First-principles data

According to r²SCAN+rVV10, Cs₃La₂YSe₆ (C2/m, monoclinic) has a selenium 4p occupation number per atom of 4.9 and a normalized first moment of the occupied Se 4p projected density of states about the VBM of -1.13 eV.

At the r²SCAN+rVV10 level, Ba₃In₂Sb₄ (C2/c, monoclinic) shows a barium 5p occupation number per atom of 6.0, a normalized first moment of the occupied Ba 5p projected density of states about the VBM of -13.92 eV, an indium 5s occupation number per atom of 1.1, a normalized first moment of the occupied In 5s projected density of states about the VBM of -6.10 eV, an indium 5p occupation number per atom of 2.0 and an antimony 5s occupation number per atom of 1.7.

According to DFT-r2SCAN, LaNbRh₂Sb₂ (Pmn2₁, orthorhombic) has a lanthanum 5d occupation number per atom of 2.3, a normalized first moment of the occupied La 5d projected density of states about the VBM of -2.22 eV, a lanthanum 4f occupation number per atom of 0.2, a normalized first moment of the occupied La 4f projected density of states about the VBM of -1.94 eV, a niobium 4d occupation number per atom of 4.0 and a normalized first moment of the occupied Nb 4d projected density of states about the VBM of -2.56 eV.

At the r²SCAN+U level, Cu₂Mn₃Cr(PO₄)₆ (P1, triclinic) shows a phosphorus 3p occupation number per atom of 1.0, a normalized first moment of the occupied P 3p projected density of states about the VBM of -6.06 eV, an oxygen 2p occupation number per atom of 5.0 and a normalized first moment of the occupied O 2p projected density of states about the VBM of -3.90 eV.

At the DFT-r2SCAN level, KH₃PO₃F (P2₁/c, monoclinic) shows a potassium 3p occupation number per atom of 6.0, a normalized first moment of the occupied K 3p projected density of states about the VBM of -10.29 eV, a hydrogen 1s occupation number per atom of 0.6, a normalized first moment of the occupied H 1s projected density of states about the VBM of -4.66 eV, a phosphorus 3p occupation number per atom of 1.5 and a normalized first moment of the occupied P 3p projected density of states about the VBM of -4.73 eV.

At the DFT-r2SCAN level, Y₂Ir₂Si₂C (C2/m, monoclinic) shows an yttrium 4d occupation number per atom of 2.2, a normalized first moment of the occupied Y 4d projected density of states about EF of -3.16 eV, an iridium 5d occupation number per atom of 7.7, a normalized first moment of the occupied Ir 5d projected density of states about EF of -4.36 eV, a silicon 3p occupation number per atom of 2.9 and a normalized first moment of the occupied Si 3p projected density of states about EF of -4.21 eV.

According to DFT-r2SCAN, K₂CaTa₂O₇ (I4/mmm, tetragonal) has a potassium 3p occupation number per atom of 6.0, a normalized first moment of the occupied K 3p projected density of states about the VBM of -11.92 eV, a tantalum 5d occupation number per atom of 2.4, a normalized first moment of the occupied Ta 5d projected density of states about the VBM of -3.79 eV, an oxygen 2p occupation number per atom of 5.0 and a normalized first moment of the occupied O 2p projected density of states about the VBM of -2.27 eV.

According to DFT-r2SCAN, Li₃BP₂O₈ (P-1, triclinic) has a boron 2p occupation number per atom of 1.1, a normalized first moment of the occupied B 2p projected density of states about the VBM of -6.49 eV, a phosphorus 3p occupation number per atom of 1.1, a normalized first moment of the occupied P 3p projected density of states about the VBM of -5.09 eV, an oxygen 2p occupation number per atom of 5.1 and a normalized first moment of the occupied O 2p projected density of states about the VBM of -2.67 eV.